Calculations on a sheet of orthorhombic Sn2Se3Te (Pmn21) (2 layers) with r2SCAN+D3(BJ) yield an average nearest-neighbor distance ⟨dNN⟩ of 2.747 angstrom, a separation of the outermost nuclei along the surface normal of 9.711 angstrom and a mean layer spacing of 6.333 angstrom.

With r²SCAN, we obtain for the (10-10) face of rhombohedral V3Mo3Si2 (R32) (7.8 Å film) an average nearest-neighbor distance ⟨dNN⟩ of 2.421 angstrom, a z_max − z_min of the slab's atomic positions of 6.375 angstrom and a shortest nearest-neighbor distance of 2.314 angstrom.